gaseous BBr3(OMe2), name: tribromo(dimethyl ether)boron
functional: CCSD(T)//ωB97X-D3(BJ)
remark: not checked against measurements
IE_v: 9.57 eV
adiabatic ionisation potential (AIP): 9.12 eV
adiabatic electron affinity (anion is a weakly bound complex of fragments): 2.02 eV
vertical detachment energy (VDE) of the anion as a loosely bound fragment complex: 5.26 eV

AlH3(N(CH3)3) on the Al-terminated Al3Ta(110) surface
functional: RPBE//rev-vdW-DF2
remark: the same calculation in rev-vdW-DF2 missed its lab check on binding energies
Gibbs free energy change on adsorption (harmonic) at 200 °C and 10 Pa: 0.59 eV
Gibbs free energy change on adsorption (harmonic) at 300 °C and 10 Pa: 0.87 eV
Gibbs free energy change on adsorption (harmonic) at 400 °C and 10 Pa: 1.14 eV